Relaxed structures from a DFT study of Sb on Zn's site in Zn4SeS3 (P-43m)

They can include metastable forms and reference structures, such as a clean host or a free molecule. Learned potentials proposed many of the starting structures, and made any amorphous part.

A periodic cell (S18SbSe6Zn23, charge +3), relaxed in r2SCAN with forces of up to 0.30 eV/Å left:
48
Lattice="-5.4591 -5.4591 5.4591 -5.4591 5.4591 5.4591 -5.4591 0 -10.9182" pbc="T T T"
Zn -6.944 1.306 -6.784
S -8.165 -2.712 -5.454
Se -5.446 0.001 -5.46
S -8.191 2.734 -5.462
Se -10.909 0.018 -5.443
Sb -9.544 -4.1 -4.086
Zn -9.503 1.39 -4.055
Zn -6.756 -1.318 -3.935
S -10.914 -2.713 -2.708
S -8.175 0.022 -2.724
S -2.729 -0.001 -2.725
S -10.915 2.722 -2.733
Zn -12.249 1.298 -1.482
Zn -4.058 -1.37 -1.381
Zn -6.83 1.411 -1.381
Zn -6.748 -3.942 -1.303
Zn -9.398 -1.315 -1.31
Zn -9.579 3.959 -1.31
S -8.185 -2.732 0.023
Se -10.909 0.007 0.006
Se -5.468 -0.005 0.001
S -8.163 2.732 0.002
Zn -12.217 -1.493 1.327
Zn -9.513 -4.048 1.427
Zn -6.858 -1.369 1.408
Zn -9.469 1.402 1.407
Zn -4.108 1.401 1.384
Zn -6.861 4.077 1.403
Zn -1.498 -1.492 1.484
S -10.908 -2.726 2.745
S -5.454 -2.743 2.71
S -13.613 -0.003 2.749
S -8.174 0.009 2.733
S -2.745 -0.001 2.724
S -10.876 2.728 2.727
S -5.477 2.731 2.73
Zn -6.962 -3.947 3.966
Zn -9.505 -1.372 4.036
Zn -4.173 -1.329 3.984
Zn -3.988 3.967 3.962
Zn -6.865 1.399 4.057
Se -10.922 -0.022 5.444
S -8.186 2.734 5.446
Se -5.53 5.396 5.395
S -8.216 -2.736 5.463
Zn -6.944 -1.332 6.749
Zn -9.538 1.406 6.809
S -8.205 -0.002 8.17

A periodic cell (S18SbSe6Zn23, charge +1), relaxed in r2SCAN with forces of up to 0.13 eV/Å left:
48
Lattice="-5.4591 -5.4591 5.4591 -5.4591 5.4591 5.4591 -5.4591 0 -10.9182" pbc="T T T"
Zn -6.871 -1.409 -9.465
Zn -6.938 1.364 -6.797
S -8.041 -2.53 -5.707
Se -10.909 -5.432 -5.452
Se -5.414 0.026 -5.472
S -8.212 2.723 -5.423
Zn -6.803 -1.348 -4.059
Zn -9.511 1.374 -4.049
Sb -9.361 -3.911 -3.9
S -10.879 2.727 -2.75
S -5.471 -2.723 -2.718
S -8.189 -0.021 -2.727
S -2.693 -0.016 -2.711
S -5.407 2.664 -2.718
S -11.171 -2.539 -2.579
Zn -12.254 1.375 -1.469
Zn -14.921 -1.407 -1.41
Zn -4.059 -1.387 -1.39
Zn -6.853 1.383 -1.392
Zn -6.806 -4.073 -1.35
Zn -9.528 -1.35 -1.348
Zn -9.526 3.944 -1.299
S -8.192 -2.734 -0.024
Se -10.929 0.029 0.043
Se -5.454 0.002 0.008
S -8.161 2.674 0.063
Zn -9.454 -4.076 1.413
Zn -12.22 -1.516 1.381
Zn -6.887 -1.377 1.375
Zn -4.083 1.446 1.379
Zn -6.834 4.053 1.413
Zn -9.511 1.395 1.459
S -5.485 -2.705 2.702
S -8.182 -0.003 2.749
S -2.735 0.053 2.683
S -5.442 2.749 2.765
S -13.459 -0.273 2.914
Zn -4.123 -1.307 3.946
Zn -6.884 -3.996 4.032
Zn -9.528 -1.395 4.043
Zn -6.858 1.412 4.065
S -8.205 -2.715 5.445
Se -10.879 -0.008 5.491
Se -5.463 0.009 5.46
S -8.164 2.759 5.464
Zn -6.971 -1.307 6.804
Zn -9.526 1.455 6.85
S -8.228 0.06 8.193

A periodic cell (S18SbSe6Zn23, charge -1), relaxed in r2SCAN with forces of up to 0.16 eV/Å left:
48
Lattice="-5.4591 -5.4591 5.4591 -5.4591 5.4591 5.4591 -5.4591 0 -10.9182" pbc="T T T"
Zn -6.919 1.371 -6.882
S -8.008 -2.536 -5.636
Se -5.39 0.046 -5.541
S -8.246 2.682 -5.502
Zn -6.766 -1.323 -4.064
Zn -9.521 1.391 -4.064
Sb -9.049 -3.794 -3.538
S -2.709 -0.029 -2.773
S -10.957 2.673 -2.772
S -5.376 -2.65 -2.737
S -8.173 0.02 -2.739
S -5.392 2.642 -2.738
S -11.15 -2.476 -2.546
Zn -7.082 -3.814 -1.62
Zn -12.331 1.343 -1.452
Zn -3.987 -1.387 -1.387
Zn -6.848 1.404 -1.4
Zn -9.571 3.867 -1.354
Zn -9.488 -1.336 -1.339
Se -5.455 -0.028 -0.017
S -8.186 -2.644 0.099
Se -10.955 0.035 0.059
S -8.186 2.628 0.064
Zn -12.261 -1.581 1.316
Zn -4.064 1.393 1.346
Zn -6.829 4.068 1.333
Zn -9.459 -4.084 1.384
Zn -6.838 -1.358 1.464
Zn -9.522 1.372 1.473
S -5.47 -2.73 2.745
S -2.736 0.004 2.664
S -5.473 2.687 2.667
S -8.197 -0.01 2.782
S -13.381 -0.502 2.978
Zn -6.869 -4.108 4.046
Zn -4.077 -1.361 3.993
Zn -4.154 4.038 4.035
Zn -9.596 -1.37 4.086
Zn -6.86 1.413 4.054
S -8.218 -2.727 5.417
Se -5.466 -0.012 5.447
Se -11.001 0.095 5.391
Se -5.537 5.392 5.377
S -8.209 2.684 5.467
Zn -6.97 -1.344 6.805
Zn -9.593 1.377 6.837
Zn -6.861 4.05 6.789
S -8.273 0.009 8.18

A periodic cell (S18SbSe6Zn23, charge -3), relaxed in r2SCAN with forces of up to 0.22 eV/Å left:
48
Lattice="-5.4591 -5.4591 5.4591 -5.4591 5.4591 5.4591 -5.4591 0 -10.9182" pbc="T T T"
Zn -6.824 1.514 -6.937
S -8.249 2.735 -5.559
S -8.217 -2.602 -5.505
Se -5.489 0.081 -5.478
Zn -6.884 -1.352 -4.113
Zn -9.512 1.478 -4.054
Zn -12.343 -1.31 -4.015
S -11.131 2.698 -2.871
S -10.963 -2.593 -2.754
S -2.654 0.003 -2.789
S -5.428 -2.599 -2.738
S -8.184 0.069 -2.746
S -7.837 3.93 -2.031
Zn -10.003 4.435 -1.89
Zn -6.994 -3.904 -1.544
Zn -4.033 -1.307 -1.452
Zn -6.902 1.586 -1.451
Zn -9.547 -1.346 -1.443
Zn -12.4 1.468 -1.332
Se -5.436 0.063 -0.054
S -8.149 -2.583 0.011
Se -10.909 0.038 -0.011
S -8.095 2.429 0.383
Zn -1.465 -1.328 1.221
Zn -9.363 -4.077 1.3
Zn -12.445 -1.342 1.285
Zn -6.84 -1.276 1.395
Zn -4.059 1.424 1.382
Zn -6.835 3.999 1.374
Zn -9.587 1.304 1.587
Sb -14.06 0.632 2.132
S -10.688 -2.839 2.645
S -5.459 -2.653 2.69
S -2.715 0.047 2.677
S -5.417 2.735 2.75
S -8.188 -0.063 2.858
Zn -6.876 -4.003 4.015
Zn -4.036 -1.322 4.033
Zn -6.861 1.432 4.045
Zn -9.574 -1.459 4.089
Se -5.539 -5.355 5.39
Se -11.007 0.048 5.385
S -8.259 2.733 5.385
S -8.184 -2.688 5.491
Se -5.468 0.048 5.45
Zn -9.598 1.402 6.798
S -8.262 0.076 8.189
Zn -9.609 -1.303 9.544

A periodic cell (S18SbSe6Zn23, atomic moments summing to 0.5 μB), relaxed in r2SCAN with forces of up to 0.14 eV/Å left:
48
Lattice="-5.4591 -5.4591 5.4591 -5.4591 5.4591 5.4591 -5.4591 0 -10.9182" pbc="T T T"
Zn -6.951 1.347 -6.838
S -8.016 -2.509 -5.744
Se -5.425 0.019 -5.492
S -8.232 2.708 -5.466
Se -10.887 -5.426 -5.434
Zn -6.817 -1.357 -4.058
Zn -9.526 1.384 -4.071
Sb -9.123 -3.682 -3.677
S -10.919 2.707 -2.775
S -5.46 -2.728 -2.725
S -8.197 0.001 -2.739
S -2.713 -0.03 -2.738
S -5.42 2.659 -2.741
S -11.19 -2.525 -2.567
Zn -12.291 1.351 -1.488
Zn -6.837 -4.068 -1.38
Zn -9.523 -1.358 -1.363
Zn -4.048 -1.406 -1.403
Zn -6.863 1.388 -1.405
Zn -9.561 3.924 -1.339
S -8.196 -2.735 -0.01
Se -10.944 0.023 0.035
Se -5.466 -0.018 -0.013
S -8.186 2.663 0.046
Zn -9.469 -4.09 1.394
Zn -12.26 -1.529 1.352
Zn -6.884 -1.396 1.383
Zn -9.524 1.382 1.45
Zn -4.08 1.421 1.358
Zn -6.853 4.035 1.398
S -5.505 -2.735 2.703
S -8.195 -0.021 2.742
S -2.745 0.02 2.652
S -5.461 2.711 2.726
S -13.453 -0.319 2.927
Zn -4.13 -1.335 3.929
Zn -9.542 -1.413 4.039
Zn -6.846 -4.101 4.066
Zn -6.871 1.399 4.052
Zn -4.11 4.069 4.068
S -8.209 -2.743 5.414
Se -5.476 -0.013 5.444
Se -10.899 -0.016 5.479
S -8.192 2.722 5.453
Zn -6.986 -1.341 6.791
Zn -6.842 4.073 6.809
Zn -9.54 1.429 6.854
S -8.253 0.02 8.18

A periodic cell (S18SbSe6Zn23, charge +2, atomic moments summing to 0.7 μB), relaxed in r2SCAN with forces of up to 0.22 eV/Å left:
48
Lattice="-5.4591 -5.4591 5.4591 -5.4591 5.4591 5.4591 -5.4591 0 -10.9182" pbc="T T T"
Zn -6.943 1.341 -6.793
S -8.087 -2.619 -5.583
Se -10.919 0.009 -5.452
Se -5.44 0.018 -5.472
S -8.202 2.735 -5.44
Zn -9.51 1.383 -4.057
Sb -9.501 -4.039 -4.035
Zn -6.781 -1.322 -3.996
S -5.451 -2.718 -2.725
S -8.186 0.006 -2.723
S -2.731 -0.008 -2.732
S -10.897 2.735 -2.748
S -5.434 2.71 -2.714
S -11.05 -2.614 -2.625
Zn -12.246 1.342 -1.479
Zn -4.063 -1.379 -1.383
Zn -6.847 1.404 -1.388
Zn -6.774 -3.996 -1.321
Zn -9.457 -1.327 -1.321
Zn -9.556 3.971 -1.313
S -8.185 -2.727 0.007
Se -10.924 0.021 0.027
Se -5.468 -0.001 -0.001
S -8.178 2.706 0.024
Zn -9.502 -4.056 1.409
Zn -12.231 -1.489 1.365
Zn -6.864 -1.37 1.4
Zn -9.5 1.404 1.436
Zn -4.098 1.412 1.377
Zn -6.86 4.056 1.406
Zn -1.463 -1.461 1.453
S -5.468 -2.727 2.718
S -8.183 0.003 2.739
S -2.736 0.02 2.701
S -5.466 2.727 2.736
S -13.539 -0.119 2.838
Zn -6.936 -3.983 3.991
Zn -9.514 -1.383 4.048
Zn -4.137 -1.321 3.974
Zn -4.01 3.996 4
Zn -6.867 1.401 4.06
Se -5.528 5.406 5.392
S -8.206 -2.728 5.459
Se -10.911 -0.021 5.47
S -8.193 2.729 5.456
Zn -6.955 -1.319 6.787
Zn -9.544 1.414 6.836
S -8.22 0.024 8.193

A periodic cell (S18SbSe6Zn23, atomic moments summing to 0.5 μB), relaxed in r2SCAN with forces of up to 0.11 eV/Å left:
48
Lattice="-5.4591 -5.4591 5.4591 -5.4591 5.4591 5.4591 -5.4591 0 -10.9182" pbc="T T T"
Zn -6.936 1.415 -6.816
S -8.208 -2.651 -5.528
Se -5.463 0.015 -5.475
S -8.245 2.74 -5.41
Zn -6.904 -1.396 -4.101
Zn -9.561 1.409 -4.022
Sb -9.779 -4.312 -3.503
S -5.486 -2.687 -2.724
S -8.189 0.025 -2.735
S -2.715 -0.009 -2.747
S -5.388 2.664 -2.732
S -10.928 2.753 -2.721
S -11.251 -2.366 -2.499
Zn -6.795 -4.043 -1.366
Zn -14.927 -1.4 -1.437
Zn -4.068 -1.375 -1.406
Zn -6.857 1.411 -1.402
Zn -12.348 1.472 -1.379
Zn -9.524 -1.277 -1.349
Zn -9.524 3.973 -1.31
S -8.209 -2.717 -0.04
Se -5.464 0.012 -0.004
Se -10.943 0.077 0.048
S -8.18 2.671 0.073
Zn -12.206 -1.508 1.346
Zn -9.479 -4.088 1.372
Zn -6.899 -1.367 1.37
Zn -1.425 -1.396 1.407
Zn -4.074 1.425 1.385
Zn -6.844 4.052 1.397
Zn -9.536 1.41 1.48
S -5.499 -2.66 2.716
S -2.736 0.044 2.696
S -5.447 2.741 2.733
S -8.196 0.005 2.753
S -13.323 -0.341 2.993
Zn -6.904 -3.983 4.006
Zn -4.051 -1.349 4.031
Zn -9.541 -1.388 4.053
Zn -6.869 1.432 4.06
Se -5.542 5.414 5.341
Se -5.467 0.037 5.442
S -8.209 -2.701 5.452
Se -10.882 0.011 5.506
S -8.21 2.75 5.454
Zn -6.988 -1.241 6.796
Zn -9.556 1.477 6.879
S -8.247 0.108 8.205

A periodic cell (S18SbSe6Zn23, charge -1), relaxed in r2SCAN with forces of up to 0.14 eV/Å left:
48
Lattice="-5.4591 -5.4591 5.4591 -5.4591 5.4591 5.4591 -5.4591 0 -10.9182" pbc="T T T"
Zn -6.929 1.339 -6.847
S -7.962 -2.494 -5.744
Se -5.428 0.022 -5.476
S -8.237 2.696 -5.482
Zn -9.53 1.404 -4.07
Zn -6.841 -1.397 -3.997
Sb -9.044 -3.649 -3.607
S -2.721 -0.024 -2.759
S -10.937 2.695 -2.772
S -8.182 0.056 -2.733
S -5.414 2.671 -2.737
S -11.183 -2.506 -2.535
Zn -6.954 -3.943 -1.488
Zn -12.299 1.326 -1.468
Zn -9.459 -1.389 -1.397
Zn -4.005 -1.395 -1.391
Zn -6.861 1.425 -1.4
Zn -9.58 3.937 -1.349
Se -10.927 0.013 0.033
Se -5.468 -0.022 -0.028
S -8.187 -2.694 0.071
S -8.192 2.67 0.052
Zn -12.272 -1.525 1.335
Zn -4.076 1.403 1.339
Zn -9.485 -4.082 1.392
Zn -6.859 -1.373 1.429
Zn -9.519 1.371 1.44
Zn -6.842 4.059 1.373
S -5.488 -2.731 2.723
S -2.751 0.019 2.651
S -5.472 2.688 2.686
S -10.842 2.754 2.743
S -8.195 -0.013 2.762
S -13.427 -0.371 2.952
Zn -4.095 -1.358 3.96
Zn -4.139 4.04 4.047
Zn -6.853 -4.122 4.054
Zn -9.565 -1.393 4.064
Zn -6.862 1.401 4.058
S -8.21 -2.738 5.409
Se -10.952 0.036 5.433
Se -5.465 -0.023 5.448
Se -5.525 5.385 5.394
S -8.211 2.686 5.463
Zn -6.97 -1.361 6.805
Zn -9.574 1.392 6.85
Zn -6.866 4.05 6.795
S -8.264 0.006 8.172

A periodic cell (S36SbSe12Zn47, charge +3), relaxed in r2SCAN:
96
Lattice="5.4591 10.9182 5.4591 5.4591 5.4591 -10.9182 -5.4591 10.9182 -5.4591" pbc="T T T"
Zn 1.294 14.859 -12.208
Se 0.002 10.921 -10.914
S 2.746 13.642 -10.906
Se 0.004 16.383 -10.893
S 2.732 19.111 -10.881
Zn 3.944 9.61 -9.642
Zn 1.4 12.306 -9.516
Zn -1.421 14.959 -9.526
Zn 4.056 14.991 -9.496
Zn 1.402 17.776 -9.477
Zn 4.075 20.45 -9.479
S 5.451 8.217 -8.161
S 2.735 10.912 -8.177
S -0.001 13.655 -8.193
S 5.457 13.653 -8.193
S 2.721 16.369 -8.183
S 5.454 19.092 -8.185
S 2.72 21.833 -8.187
S 5.455 24.533 -8.189
Zn -1.307 12.2 -6.978
Zn 9.412 17.875 -6.962
Zn 1.392 9.5 -6.879
Zn 4.069 12.339 -6.864
Zn 1.413 14.968 -6.852
Zn 6.831 14.98 -6.858
Zn 4.04 17.775 -6.86
Zn 1.389 20.43 -6.866
Zn 6.822 20.448 -6.879
Zn 3.939 6.743 -6.765
Zn 6.975 9.623 -6.754
Zn 4.03 23.203 -6.841
Se 0.003 5.462 -5.454
S 2.727 8.199 -5.458
Se 0.024 10.923 -5.455
Se 5.443 10.917 -5.465
S 2.73 13.639 -5.467
S 8.179 13.647 -5.469
S -2.701 13.675 -5.466
Se 10.831 16.289 -5.545
Se -0.004 16.374 -5.479
Se 5.44 16.372 -5.47
S 2.714 19.102 -5.468
S 8.151 19.094 -5.467
Zn -1.295 9.402 -4.165
Zn 1.403 6.849 -4.059
Sb -4.082 12.271 -4.081
Zn 1.443 12.316 -4.058
Zn 4.052 14.97 -4.072
Zn 1.413 17.767 -4.067
Zn 6.806 17.762 -4.065
Zn 4.07 20.406 -4.097
Zn 4.072 9.513 -4.043
Zn 6.853 12.31 -4.046
Zn 9.407 14.864 -3.952
Zn -1.291 15.081 -3.945
S 2.721 21.826 -2.767
S 2.74 5.453 -2.723
S 0.01 8.184 -2.714
S 5.453 8.181 -2.729
S -2.676 10.905 -2.676
S 2.736 10.911 -2.738
S 5.451 13.644 -2.745
S 0.039 13.652 -2.728
S 2.731 16.373 -2.739
S 8.15 16.367 -2.735
S -0.011 19.105 -2.742
S 5.451 19.107 -2.732
Zn 1.278 4.149 -1.513
Zn 1.503 20.322 -1.512
Zn -1.418 6.856 -1.419
Zn 4.055 6.879 -1.392
Zn 1.423 9.531 -1.405
Zn 4.06 12.316 -1.418
Zn 6.819 14.947 -1.387
Zn 1.442 14.99 -1.383
Zn 4.077 17.743 -1.427
Zn -1.374 17.789 -1.374
Zn -1.273 12.449 -1.276
Se 0.006 5.485 0.006
S 2.725 8.194 -0.004
Se 0.008 10.898 0.007
Se 5.449 10.912 -0.019
S 2.734 13.632 -0.004
S 8.185 13.647 -0.006
Se -0.003 16.36 -0.004
S 2.726 19.074 -0.005
Zn 6.85 12.305 1.348
Zn 1.404 6.897 1.402
Zn 4.059 9.521 1.371
Zn 1.404 12.329 1.404
Zn 4.039 14.987 1.367
Zn 1.393 17.73 1.394
S 2.736 5.493 2.734
S 2.727 10.899 2.728
S 5.45 13.635 2.696
S 2.73 16.368 2.732

A periodic cell (S36SbSe12Zn47, charge +1), relaxed in r2SCAN:
96
Lattice="5.4591 10.9182 5.4591 5.4591 5.4591 -10.9182 -5.4591 10.9182 -5.4591" pbc="T T T"
Zn 1.369 14.852 -12.224
S 2.713 19.087 -10.957
S 2.767 13.603 -10.873
Se 0.009 16.382 -10.942
Zn 3.937 9.623 -9.562
Zn 1.396 12.314 -9.521
Zn -1.399 14.98 -9.543
Zn 4.081 14.971 -9.496
Zn 1.403 17.775 -9.519
Zn 4.043 20.426 -9.544
S 2.69 10.97 -8.158
S 0.042 13.683 -8.231
S 5.486 13.652 -8.172
S 2.736 16.382 -8.205
S 5.449 19.112 -8.21
S 2.723 21.828 -8.208
S 5.461 24.541 -8.192
S 5.174 8.352 -8.037
Zn -1.31 12.285 -6.982
Zn 1.381 9.523 -6.863
Zn 1.415 15.001 -6.86
Zn 4.049 17.786 -6.879
Zn 1.394 20.434 -6.875
Zn 6.828 20.446 -6.885
Zn 4.036 23.218 -6.871
Zn 3.943 6.823 -6.774
Zn 6.828 9.562 -6.814
Zn 4.061 12.351 -6.848
Zn 6.872 15.001 -6.847
S -2.573 13.814 -5.749
Se -0.02 10.926 -5.457
S 2.713 13.658 -5.456
S 8.222 13.678 -5.454
Se 0.031 16.423 -5.473
Se 5.44 16.382 -5.473
S 2.727 19.11 -5.475
S 8.157 19.125 -5.466
Se 5.453 21.842 -5.468
S 2.689 8.218 -5.426
Se -5.414 10.973 -5.418
Se 5.452 10.962 -5.43
Zn 1.393 6.848 -4.082
Zn -1.302 9.393 -4.099
Zn 4.057 9.536 -4.055
Zn 1.402 12.316 -4.059
Zn 6.874 12.344 -4.05
Zn -1.35 15.024 -4.095
Zn 4.048 14.981 -4.068
Zn 6.823 17.785 -4.072
Zn 4.052 20.432 -4.09
Zn 9.508 14.973 -3.996
Zn 1.41 17.806 -4.05
Sb -3.872 12.499 -3.877
S 2.757 5.507 -2.782
S 5.462 8.197 -2.751
S 2.722 21.848 -2.763
S 0.045 8.137 -2.704
S 2.715 10.92 -2.729
S -0.038 13.627 -2.749
S 5.444 13.649 -2.737
S -2.739 16.347 -2.741
S 2.713 16.372 -2.74
S 8.159 16.387 -2.738
S 0.006 19.14 -2.703
S 5.447 19.119 -2.74
S -2.562 10.631 -2.568
Zn 1.357 4.163 -1.528
Zn -1.404 6.838 -1.406
Zn 4.068 6.881 -1.414
Zn 1.417 9.506 -1.391
Zn 4.04 12.322 -1.414
Zn 1.375 14.969 -1.422
Zn 6.833 14.968 -1.411
Zn -1.411 17.774 -1.417
Zn 4.05 17.764 -1.43
Zn 1.466 20.431 -1.414
Zn -1.346 12.278 -1.348
Se 0.005 5.456 0.002
S 2.743 8.185 0.014
Se 0.046 10.901 0.041
Se 5.446 10.916 -0.024
S 2.71 13.655 -0.018
S 8.184 13.656 -0.018
Se -0.021 16.366 -0.024
Se 5.447 16.379 -0.019
S 2.728 19.08 -0.002
Zn 1.408 6.861 1.407
Zn 4.066 9.531 1.398
Zn 1.423 12.328 1.417
Zn 6.847 12.322 1.356
Zn 4.036 14.988 1.363
Zn 1.384 17.742 1.382
S 5.454 13.664 2.691
S 2.724 16.374 2.72
S 2.767 10.94 2.761
Zn 4.051 12.403 4.046

A periodic cell (S36SbSe12Zn47, charge -1), relaxed in r2SCAN:
96
Lattice="5.4591 10.9182 5.4591 5.4591 5.4591 -10.9182 -5.4591 10.9182 -5.4591" pbc="T T T"
Sb 1.888 18.047 -14.458
S 2.732 10.921 -13.638
Zn 3.855 18.028 -12.518
Zn 4.075 12.304 -12.295
Zn 1.341 14.802 -12.269
Zn 4.069 23.251 -12.304
Se 5.373 16.489 -10.998
Se 5.472 10.886 -10.902
S 2.735 13.566 -10.858
Se 0.022 16.361 -10.936
Se 5.461 21.83 -10.909
S 2.699 19.173 -10.802
Zn 4.078 15.011 -9.589
Zn 6.812 17.752 -9.559
Zn 3.993 9.538 -9.537
Zn 1.389 12.273 -9.503
Zn 6.864 12.318 -9.508
Zn -1.39 14.966 -9.536
Zn 1.397 17.771 -9.495
Zn 4.063 20.463 -9.461
Zn 6.861 23.236 -9.514
S 2.69 10.913 -8.161
S 8.198 10.939 -8.176
S 0.021 13.639 -8.221
S 5.441 13.657 -8.217
S 2.734 16.362 -8.201
S 8.139 16.367 -8.233
S 5.465 19.105 -8.182
S 2.696 21.85 -8.167
S 5.397 24.52 -8.207
S 5.24 8.397 -7.958
Zn -1.362 12.283 -6.915
Zn 4.046 12.329 -6.886
Zn 1.393 14.974 -6.876
Zn 6.851 14.963 -6.879
Zn 9.503 17.709 -6.871
Zn 4.061 17.761 -6.88
Zn 1.374 20.427 -6.866
Zn 6.854 20.429 -6.867
Zn 3.999 6.823 -6.817
Zn 1.38 9.499 -6.843
Zn 6.879 9.586 -6.774
Zn 4.024 23.224 -6.846
S -2.519 13.833 -5.651
S 2.72 13.646 -5.478
S 8.145 13.618 -5.462
Se 0.035 16.43 -5.497
Se 5.46 16.369 -5.467
S 2.74 19.112 -5.489
S 8.18 19.092 -5.478
Se 5.449 21.827 -5.468
S 2.693 8.176 -5.429
Se -0.022 10.899 -5.436
Se 5.417 10.975 -5.418
Zn 1.409 6.813 -4.064
Zn -1.352 9.342 -4.115
Zn 4.038 9.517 -4.064
Zn 1.417 12.309 -4.06
Zn 4.048 14.968 -4.079
Zn 9.513 14.976 -4.126
Zn 1.424 17.79 -4.085
Zn 6.868 17.767 -4.063
Zn 4.045 20.432 -4.074
Zn 6.827 12.337 -4.03
Zn -1.319 15.042 -4.036
S 2.751 5.452 -2.758
S 0.111 13.712 -2.756
S 2.742 16.384 -2.756
S -0.008 19.075 -2.771
S 0.055 8.105 -2.716
S 5.433 8.187 -2.735
S 2.712 10.905 -2.719
S 5.425 13.656 -2.711
S 8.185 16.357 -2.736
S 5.458 19.107 -2.746
S 2.721 21.815 -2.732
S -2.471 10.436 -2.47
Zn 1.38 4.07 -1.456
Zn 4.029 6.871 -1.406
Zn 1.324 9.553 -1.376
Zn 4.034 12.303 -1.391
Zn 1.451 14.996 -1.384
Zn 6.842 14.976 -1.41
Zn 4.064 17.763 -1.434
Zn 1.329 20.433 -1.406
S 2.709 19.063 -0.059
S 2.694 8.197 -0.013
Se 5.449 10.912 0.008
S 2.733 13.645 0.016
S 8.167 13.65 0.004
Se 5.445 16.37 -0.007
Zn 4.035 9.505 1.395
Zn 6.852 12.311 1.414
Zn 4.049 14.976 1.404
S 5.437 13.634 2.727
Se 5.4 10.871 5.4

A periodic cell (S36SbSe12Zn47, charge -3), relaxed in r2SCAN:
96
Lattice="5.4591 10.9182 5.4591 5.4591 5.4591 -10.9182 -5.4591 10.9182 -5.4591" pbc="T T T"
S 2.735 10.965 -13.626
S 3.076 14.74 -12.942
Zn 0.93 15.338 -12.799
Zn 4.006 12.521 -12.294
Se -0.021 10.919 -10.895
Se -0.027 16.353 -10.873
S 2.727 19.164 -10.858
S 2.771 13.372 -10.48
Zn 4.116 9.518 -9.519
Zn -1.349 14.879 -9.498
Zn 4.058 14.939 -9.531
Zn 1.433 17.765 -9.534
Zn 4.063 20.467 -9.501
Zn 6.883 23.32 -9.47
Zn 1.363 12.152 -9.292
S 5.235 24.513 -8.3
S 2.735 5.466 -8.197
S 5.458 8.199 -8.241
S -2.741 10.913 -8.153
S 5.501 13.626 -8.178
S 2.752 16.388 -8.172
S -0.015 19.08 -8.187
S 5.467 19.119 -8.19
S 2.691 21.816 -8.156
S 2.752 10.775 -8.081
S -0.03 13.573 -8.108
Zn 4.15 6.9 -6.914
Zn 6.813 9.448 -6.903
Zn 4.074 12.286 -6.894
Zn 1.397 14.962 -6.89
Zn 6.857 14.963 -6.889
Zn 4.074 17.79 -6.858
Zn 6.87 20.473 -6.857
Zn 1.428 9.428 -6.786
Zn 1.368 20.401 -6.848
Zn 4.011 23.216 -6.832
Zn -1.447 12.308 -6.729
S 2.787 8.118 -5.457
Se 5.454 10.894 -5.456
S 2.744 13.63 -5.489
S 8.134 13.601 -5.502
S -2.741 13.675 -5.454
Se 0.031 16.376 -5.461
Se 5.483 16.383 -5.463
Se 10.852 16.443 -5.515
S 8.185 19.126 -5.489
Se 0.056 10.867 -5.447
S 2.735 19.11 -5.445
Zn 9.458 15.03 -4.22
Zn 1.56 6.738 -4.069
Zn -1.447 9.462 -4.126
Zn 4.044 9.5 -4.069
Zn 1.412 12.311 -4.051
Zn 6.845 12.278 -4.069
Zn -1.394 14.932 -4.097
Zn 4.077 14.947 -4.098
Zn 1.408 17.767 -4.054
Zn 6.894 17.801 -4.066
Zn 4.045 20.453 -4.033
Sb -3.122 11.466 -3.381
S 0.237 8.052 -2.821
S 2.772 16.367 -2.763
S -0.023 19.076 -2.753
S 2.804 5.36 -2.72
S 2.754 10.922 -2.713
S 5.466 13.636 -2.734
S 0.093 13.71 -2.742
S -2.723 16.34 -2.736
S 5.466 19.101 -2.733
Zn -1.552 12.4 -1.561
Zn 4.049 6.821 -1.394
Zn 1.36 9.489 -1.436
Zn 4.062 12.322 -1.38
Zn 1.427 15.011 -1.401
Zn 6.87 14.983 -1.422
Zn -1.408 17.734 -1.407
Zn 4.078 17.756 -1.426
Zn 1.291 20.473 -1.372
Zn 1.421 4.043 -1.348
Se -0.023 5.475 -0.059
Se -0.093 10.94 -0.094
S 2.697 19.061 -0.108
S 2.723 8.171 -0.007
Se 5.46 10.911 0.023
S 8.163 13.633 0.017
S 2.735 13.662 0.008
Se 0.027 16.395 0.021
Se 5.479 16.363 -0.009
Zn 1.315 12.288 1.307
Zn 1.386 6.798 1.381
Zn 4.029 9.493 1.394
Zn 4.051 15.016 1.424
Zn 6.847 12.321 1.453
S 2.659 10.916 2.653
S 5.436 13.669 2.729
Zn 4.011 12.274 4.006
